Within r2SCAN+rVV10, Lu2HgS4 (space group Pnma) is found to have a ΔEf of -1.7 eV atom⁻¹.

The (010) surface of Y2Ru2Al (space group Cmmm) was studied in r2SCAN meta-GGA, where its surface formation energy equals 1.5 J m⁻².

Within VASP (PBEsol), a crystal of InP strained to +0.5% and doped with 2×10¹³ magnesium atoms per cubic centimeter (remark: the next with an even envelope) is found to have an energy separation to the next level of 19.7 meV.

NiAl (B2) with Al richness of 0 was studied in our DFT code (PBE, five facets), where its avg. surface energy equals 1.57 J m⁻², its exposure percentage of the dominant crystal planes equals 99.6 % and its mean value of the surface stress equals 2.97 N/m.